Simulation summary

r²SCAN+rVV10 run on ordered Cd0.5Zn0.5Te in P-4m2 finished: average linear coefficient of thermal expansion (CTE) at 1000 K = 7.5 ×10⁻⁶ K⁻¹, average linear coefficient of thermal expansion (CTE) at 1300 K = 7.5 ×10⁻⁶ K⁻¹
DFT (r2SCAN) run on LaCu2Ga2 in I4/mmm finished: single-crystal elastic constant C12 = 39.6 GPa, single-crystal elastic constant C44 = 20.8 GPa
DFT (r2SCAN) run on Ta3AuC2 in P63/mmc finished: principal EFG component Vzz at the Au site = -38.6 ×10²¹ V/m², Au quadrupolar asymmetry parameter ηQ = 0.00, absolute value of eQV_zz/h at the gold nucleus = 511 MHz, max. NQR freq. (Au) = 255 MHz
r²SCAN+U shifted to the HSE06 gap run on TlUCl4 in C2/c finished: refractive index at 589 nm = 1.67
r²SCAN with HSE06 band edges run on Ba4Hf3O10 in I4/mmm, Hf interstitial, growth conditions most conducive to defect formation finished: E_f(q = +2, EF = E_VBM) = -0.15 eV
r²SCAN+rVV10 run on Co2IrNb4Se12 in C2/m finished: absolute value of eQV_zz/h at the iridium nucleus = 605 MHz, max. NQR freq. (Ir) = 316 MHz
r²SCAN with spin–orbit coupling run on CrMnAl2 in P4mm finished: orbital magnetic moment of chromium with spins along c = -0.005 Bohr magnetons, orbital magnetic moment of manganese with spins along c = 0.016 Bohr magnetons, Cr orbital moment for magnetization along the a axis = -0.001 Bohr magnetons, Mn orbital moment for magnetization along the a axis = 0.014 Bohr magnetons
r²SCAN with HSE06 band edges run on epsilon-Ag2V4O11, W on the vanadium site, Wyckoff 4i, x = 0.15, y = 0, z = 0.15, at equilibrium with the decomposition phases (remark: further charges may be stable) finished: E_f(q = +1, EF = E_VBM) = -1.55 eV, E_f(q = 0, EF = E_VBM) = 0.32 eV
r²SCAN+U run on EuCoF6 in P-1 finished: VB1–VB2 splitting in the spin channel of the VBM = 0.09 eV
DFT (r2SCAN) run on Mn2ZrWO8 in Cmmm finished: speed of the fastest magnons = 10 km s⁻¹
DFT (r2SCAN) run on AuSn in I4/mmm finished: principal EFG component Vzz at the Au site = -5.14 ×10²¹ V/m², Au quadrupolar asymmetry parameter ηQ = 0.42, absolute value of eQV_zz/h at the gold nucleus = 68.0 MHz, max. NQR freq. (Au) = 35.0 MHz
r²SCAN+rVV10 with HSE06 band edges run on Amm2 BaTiO3(100) on I4mm Pb2ZrTiO6(110) [perovskite (100)] (remark: this method missed its lab check) finished: conduction band offset Ec(BaTiO3) − Ec(Pb2ZrTiO6) = -0.30 eV
hybrid DFT (HSE06) run on alpha-GeTe, Al on the Ge site finished: zero-phonon line (ZPL) for hole capture at q = -1 = 0.37 eV, relaxation energy E_rel (hole capture, initial charge -1) = 0.09 eV, photoluminescence peak energy for radiative recombination of a valence-band hole with the defect in charge state -1 = 0.28 eV, 300 K emission peak width (FWHM) for capture of a VBM hole by the -1 charge state = 0.16 eV
DFT (r2SCAN) run on La3CdAlS7 in P63 (remark: signs depend on the cell's orientation) finished: SHG tensor component d33 = -0.69 pm/V, SHG tensor component d31 = -0.64 pm/V
DFT (r2SCAN) run on Sr5Sn2As in I4/mcm finished: occupation n_4p per As atom = 4.9, mean energy of the filled arsenic 4p states measured from the valence band edge = -1.84 eV
DFT (r2SCAN) run on Co2NiInC in P4/mmm (remark: With all its spins parallel, the crystal lies 31 meV per spin above this order in r2SCAN, which is far more than in the model. So its spins don't follow the model, and none of these values can be relied on) finished: TCW = 2050 K
r²SCAN with spin–orbit coupling run on MnCo3 in Immm finished: Mn orbital moment for magnetization along the a axis = 0.020 Bohr magnetons, m_orb(Mn) for M ∥ b = 0.016 Bohr magnetons
r²SCAN with spin–orbit coupling run on BaNi2Rh in R3m finished: orbital magnetic moment of rhodium with spins along c = 0.026 Bohr magnetons, Rh orbital moment for magnetization along the a axis = 0.057 Bohr magnetons
DFT (r2SCAN) run on Ti4CrMn5 in P4/mmm finished: mean atomic spin moment of chromium including its induced spin density = 2.88 Bohr magnetons
DFT (r2SCAN) run on Ni2Ir in Cmcm finished: width of the hyperbolic region = 0.00 eV
HSE06 with spin–orbit coupling run on HgIn4P4S in R3m, free holes finished: maximum PF/τ at 300 K = 6.7 ×10¹⁰ W/(m K² s), maximum PF/τ at 600 K = 24 ×10¹⁰ W/(m K² s), maximum PF/τ at 900 K = 46 ×10¹⁰ W/(m K² s)
r²SCAN with HSE06 band edges run on CaAlO(BO3) in Ccc2, Al on the B site, growth conditions most conducive to defect formation finished: E_f(q = +1, EF = E_VBM) = 0.16 eV
r²SCAN+rVV10 run on PdPtBi6 in R-3 finished: principal EFG component Vzz at the Pt site = -0.54 ×10²¹ V/m², Pt quadrupolar asymmetry parameter ηQ = 0.00
DFT (r2SCAN) run on YPt2Ag in I4/mmm finished: principal EFG component Vzz at the Pt site = 23.2 ×10²¹ V/m², Pt quadrupolar asymmetry parameter ηQ = 0.00